compound	symmetry	system	functional	remark	formation energy per atom [eV atom⁻¹]
Tl₄C₂SeS₅	#5	-	LAK	doubtful: it includes the strain energy of another functional's geometry	-0.23
Al5PAsSb3	Imm2	-	SOGGA	doubtful: it includes the strain energy of another functional's geometry	-0.14
InSiS₃	#162	isolated sheet, thickness 1 layer	MS1	doubtful: it includes the strain energy of another functional's geometry	-0.60
MgCu₂SiS₂Te₂	#42	-	DFT-PBEsol	-	-0.43
TaRuRhGa	#119	-	TM	doubtful: it includes the strain energy of another functional's geometry	-0.60
Al11InP2Sb10	Amm2	-	MACE-MPA-0+D3(BJ) (machine-learned potential)	-	-0.13
PbZrSe3	Pnma	-	DFT-PBEsol	-	-0.99
ordered ScTe₀.₅S₀.₅	#160	-	r2SCAN+rVV10	doubtful: it includes the strain energy of another functional's geometry	-1.78
Fe₄Ni	#166	-	MACE-MPA-0 (machine-learned potential)	-	0.08
Cd₂Si₂AsP₃	#5	-	DFT (r2SCAN)	-	-0.27
Na2LaSbTeS3	Pm	-	DFT-PBEsol	-	-1.18
Hf₃Ti₅C₂N₄	#1	-	r2SCAN+rVV10+SOC	doubtful: it includes the strain energy of another functional's geometry	-1.46
Ta₃NbV₆Si₆	#38	-	DFT-PBEsol	-	-0.66
Rh₂Ir₃Pt₃	#21	-	hybrid DFT (HSE06)	-	0.02
Co₃AlSi₅	#15	-	DFT (LDA)	doubtful: it includes the strain energy of another functional's geometry	-0.49
SnGe₄CSi₂	#1	-	DFT (r2SCAN)	-	0.19